Simulation summary

Formula; Symmetry; System; Method; Average volume per atom [Å^3/atom]
AlGaFe; I4mm; pressurized to 4 GPa; PBEsol; 12.2
CoIr9Ru2; P4/mmm; pressurized to 1.5 GPa; PBEsol; 13.6
Mg2Pb5Se2Te5; R3m; -; MACE-MPA-0 (machine-learned potential); 31.3
Ni2BiCuIn8; P422; -; vdW-DF2; 26.8
Sc2Y3SiTe5; C2/m; (010)-plane biaxial strain: +1.6%; r2SCAN; 30.5
La2N3; P-3m1; -; r2SCAN; 17.3
Pb5In2; R-3m; -; PBEsol; 28.9
Ga3PdCa3Ge2; P-62m; -; r2SCAN; 20.3
Au2PtLa; C2/c; pressurized to 4.5 GPa; PBEsol; 20.2
MgTaAu6; P4/mmm; +1.2% biaxial strain in the (100) plane; r2SCAN; 17.6
Ag3Rb2CsAs2; R-3m; (0001)-plane biaxial strain: -4.5%; HSE06; 30.1
CrNb7; I4/mmm; -; HSE12s; 17.0